rev-vdW-DF2 gives the reaction Rh(hfac)(CO)2* → Rh(CO)2* + hfac* on Rh(111) precovered with 0.6 hfac per nm² (1.57 nm² cell, hfac: hexafluoroacetylacetonate) (remark: the saddle is mainly another motion than the bond's breaking) a Rh-O separation at the saddle point for the dissociating bond of 2.37 Å, an absolute value of the transition-state imaginary frequency, frozen slab of 46 cm^-1, a net QTAIM charge on the adsorbate in the transition state of -1.21 e and a change in forward activation energy on including zero-point energy of -0.05 eV.